[rev-vdW-DF2] RhF₆* → RhF₅* + F* on Si-terminated RhSi(011) (MnP type, b < a < c) with 12.6 H nm⁻² preadsorbed, 1.58 nm² cell: length of the breaking Rh-F bond in the transition state = 2.83 Å, magnitude of the imaginary frequency at the transition state in the rigid-slab approximation = 30 cm⁻¹, net Bader charge of the adsorbate at the transition state = -2.17 e, ΔZPE‡ (forward) = -0.01 eV